Calculated properties

rhombohedral CoAgAl6 (R3m, No. 160) by PBEsol+DMFT -> maximum PM-phase persistent d-shell moment 0.538 Bohr magnetons, largest unscreened (instantaneous) d-shell local moment 1.515 Bohr magnetons, quasi-particle mass in units of the bare band mass 1.458
tetragonal TaMn2Ga (P4/mmm, No. 123), +1.2% biaxial strain in the (001) plane by PBEsol+DMFT -> maximum PM-phase persistent d-shell moment 0.973 Bohr magnetons, largest unscreened (instantaneous) d-shell local moment 2.104 Bohr magnetons, quasi-particle mass in units of the bare band mass 2.236
Sc5CoGa4 (P4/mmm), -2% biaxial strain in the (001) plane by PBEsol+DMFT -> maximum PM-phase persistent d-shell moment 0.472 Bohr magnetons, largest unscreened (instantaneous) d-shell local moment 1.491 Bohr magnetons, quasi-particle mass in units of the bare band mass 1.312
NiIr2Se4 (C2/m), -2.4% uniaxial strain along [001] by PBEsol+DMFT -> maximum PM-phase persistent d-shell moment 0.440 Bohr magnetons, largest unscreened (instantaneous) d-shell local moment 1.044 Bohr magnetons, quasi-particle mass in units of the bare band mass 1.684
orthorhombic Sc2CoRh3Sn2 (Fmmm, No. 69) by PBEsol+DMFT -> maximum PM-phase persistent d-shell moment 0.370 Bohr magnetons, largest unscreened (instantaneous) d-shell local moment 1.448 Bohr magnetons, quasi-particle mass in units of the bare band mass 1.262
monoclinic CrPt5 (Pm, No. 6), +2.4% uniaxial strain along [010], other dimensions held by PBEsol+DMFT -> maximum PM-phase persistent d-shell moment 3.503 Bohr magnetons, largest unscreened (instantaneous) d-shell local moment 3.743 Bohr magnetons
hexagonal FeCo3Ni3 (P63/m, No. 176) by PBEsol+DMFT -> maximum PM-phase persistent d-shell moment 2.300 Bohr magnetons, largest unscreened (instantaneous) d-shell local moment 2.621 Bohr magnetons
YFeCd5 (P4/mmm), -0.8% biaxial strain in the (110) plane by PBEsol+DMFT (remark: not the ground state) -> maximum PM-phase persistent d-shell moment 2.161 Bohr magnetons, largest unscreened (instantaneous) d-shell local moment 2.390 Bohr magnetons
orthorhombic SrNi2O3 (Cmmm, No. 65) by PBEsol+DMFT -> maximum PM-phase persistent d-shell moment 1.804 Bohr magnetons, largest unscreened (instantaneous) d-shell local moment 1.858 Bohr magnetons
WCr2PtN (P4/mmm) by PBEsol+DMFT -> maximum PM-phase persistent d-shell moment 1.396 Bohr magnetons, largest unscreened (instantaneous) d-shell local moment 2.448 Bohr magnetons, quasi-particle mass in units of the bare band mass 2.364
orthorhombic Co2Cu7Sn3 (Imm2, No. 44) by PBEsol+DMFT -> maximum PM-phase persistent d-shell moment 0.407 Bohr magnetons, largest unscreened (instantaneous) d-shell local moment 1.407 Bohr magnetons, quasi-particle mass in units of the bare band mass 1.489
MnCo4Pd4 (I4/mmm) by PBEsol+DMFT -> maximum PM-phase persistent d-shell moment 3.894 Bohr magnetons, largest unscreened (instantaneous) d-shell local moment 3.995 Bohr magnetons